With r2SCAN, we obtain for Au (Im-3m) a DOS within ~0.2 eV of EF of 0.273 states/eV per atom, an average vF of 14.65 10⁵ m/s, a stiffness matrix element C11 of 147.5 GPa, a stiffness matrix element C12 of 157.4 GPa and a stiffness matrix element C44 of 56.40 GPa.